{"formula": "Sc₅Pd₂Bi", "sg": "I4/mcm, No. 140", "xc": "DFT (r2SCAN)", "shear modulus [GPa]": 22.1, "Young's modulus [GPa]": 60.6, "Poisson ratio": 0.37, "density [g/cm³]": 6.23, "hydrostatic bulk modulus [GPa]": 80.6, "universal anisotropy index": 2.8}
{"formula": "Ti2Cr3Si", "sg": "P63/mmc", "xc": "DFT (r2SCAN)", "energy of formation [eV/atom]": -0.22}